compound & system & method & remark & thermochemical threshold energy at 0 K [eV] \\
\hline
dissociative (e,2e) reaction of gas-phase AgS yielding Ag⁺ and atomic S & - & CCSD(T)//ωB97X-D3(BJ) & not checked against measurements & 9.78 \\
gas-phase EI fragmentation pathway MoCl4Br + e⁻ → MoCl3Br + Cl⁺ + 2e⁻ & - & r²SCAN-D4//ωB97X-D3(BJ) & not checked against measurements & 15.10 \\
gas-phase EI fragmentation pathway SiHBr3 + e⁻ → SiHBr2 + Br⁺ + 2e⁻ & - & B2GP-PLYP-D3(BJ)//ωB97X-D3(BJ) & not checked against measurements & 15.50 \\
gas-phase ion-pair dissociation e⁻ + SiF2Cl → SiFCl⁺ + F⁻ + e⁻ & - & PBE0-D3(BJ)//ωB97X-D3(BJ) & not checked against measurements & 11.33 \\
gas-phase dissociative electron attachment e⁻ + Ir(thd) → Ir + thd⁻ & thd: 2,2,6,6-tetramethyl-3,5-heptanedionato & PBE0-D3(BJ)//ωB97X-D3(BJ) & not checked against measurements; includes a large, rough spin-orbit shift & 0.47 \\
gas-phase ion-pair dissociation e⁻ + HfOBr → HfO⁺ + Br⁻ + e⁻ & - & PBE0-D3(BJ)//ωB97X-D3(BJ) & not checked against measurements & 8.24 \\
reaction MoO2Cl(g) + e⁻ → MoOCl⁺(g) + O(g) + 2e⁻ & - & B2GP-PLYP-D3(BJ)//ωB97X-D3(BJ) & not checked against measurements & 14.70 \\
gas-phase dissociative ionization e⁻ + CuCp → Cu⁺ + Cp + 2 e⁻ & - & ωB97M-V//ωB97X-D3(BJ) & not checked against measurements & 10.08 \\
gas-phase dissociative ionization e⁻ + MoOCl(OtBu) → MoOCl + OtBu⁺ (rearranged) + 2 e⁻ & - & ωB97M-V//ωB97X-D3(BJ) & not checked against measurements & 10.07 \\
gas-phase dissociative electron attachment e⁻ + Ti(MeCp)I3 → Ti(MeCp)I2⁻ + I & - & r²SCAN-D4//ωB97X-D3(BJ) & not checked against measurements & 0.70 \\
gas-phase ion-pair dissociation e⁻ + GaF3(C2H4) → GaF2(C2H4)⁺ + F⁻ + e⁻ & - & B2GP-PLYP-D3(BJ)//ωB97X-D3(BJ) & not checked against measurements & 9.55 \\
gas-phase DEA reaction SeF4 + e⁻ → SeF3 + F⁻ & - & CCSD(T)//ωB97X-D3(BJ) & not checked against measurements & 0.64 \\
gas-phase dissociative electron attachment e⁻ + TiCl(OMe)3 → Ti(OMe)3⁻ + Cl & - & ωB97M-V//ωB97X-D3(BJ) & not checked against measurements & 4.10 \\
the gas-phase dissociative electron attachment e⁻ + W(CO)4(N2) → W(CO)3(N2)⁻ + CO & - & ωB97M-V//ωB97X-D3(BJ) & not checked against measurements & 0.10 \\
gas-phase dissociative electron attachment e⁻ + TaCl3(OEt) → TaCl3⁻ + OEt & - & PBE0-D3(BJ)//ωB97X-D3(BJ) & not checked against measurements; a ground state's spin is unsure; a structure keeps a stray imaginary mode & 3.03 \\
the gas-phase dissociative electron attachment e⁻ + GaMe2(acac) → GaMe2 + acac⁻ & acac: acetylacetonato & r²SCAN-D4//ωB97X-D3(BJ) & not checked against measurements & 1.90 \\
reaction MoHCl2(g) + e⁻ → MoHCl⁻(g) + Cl(g) & - & B2GP-PLYP-D3(BJ)//ωB97X-D3(BJ) & not checked against measurements & 2.23 \\
electron-induced fragmentation of a free Mo(PF3) molecule into a singly charged molybdenum cation, neutral PF3 and 2 outgoing electrons & - & CCSD(T)//ωB97X-D3(BJ) & not checked against measurements; a ground state's spin is unsure & 7.16 \\
gas-phase dissociative ionization e⁻ + SnMe3(Me-amd) → SnMe2(Me-amd) + CH3⁺ + 2 e⁻ & Me-amd: N,N'-dimethylacetamidinato & B2GP-PLYP-D3(BJ)//ωB97X-D3(BJ) & not checked against measurements & 12.61 \\
gas-phase dissociative ionization e⁻ + n-C3F7OCH3 → n-C3F7 + OCH3⁺ (rearranged) + 2 e⁻ & parent molecule: heptafluoropropyl methyl ether & r²SCAN-D4//ωB97X-D3(BJ) & - & 11.35 \\
the gas-phase ion-pair formation e⁻ + AlF2 → AlF⁺ + F⁻ + e⁻ & - & r²SCAN-D4//ωB97X-D3(BJ) & not checked against measurements & 10.92 \\
the gas-phase dissociative electron attachment e⁻ + nPrNH2 → CH3CH2CHNH2 + H⁻ & parent molecule: propylamine & r²SCAN-D4//ωB97X-D3(BJ) & not checked against measurements & 2.96 \\
gas-phase dissociative ionization e⁻ + Me2NNH2 → CH3NNH2⁺ + CH3 + 2 e⁻ & parent molecule: 1,1-dimethylhydrazine & PBE0-D3(BJ)//ωB97X-D3(BJ) & - & 9.64 \\
gas-phase dissociative ionization e⁻ + GaMe(OH)2 → GaMe(OH) + OH⁺ + 2 e⁻ & - & r²SCAN-D4//ωB97X-D3(BJ) & not checked against measurements & 17.31 \\